cassiterite (tin dioxide), Ta<sub>Sn</sub>–Zn<sub>Sn</sub> pair, charge -1, atom: Ta with 6 O at 1.88 to 2.10 Å, part of the defect by r²SCAN ΔSCF (remark: such values missed their lab check, which had only other elements; the frozen core may make Ta's shifts 10 to 20% too large) -> Ta 4f binding energy minus that of tantalum substituting for tin in charge state +1 -1.20 eV, initial-state Ta 4f binding-energy shift with respect to the Ta_Sn defect with charge +1 -1.27 eV, final-state component of the Ta 4f CLS (vs. Ta_Sn with q = +1) 0.07 eV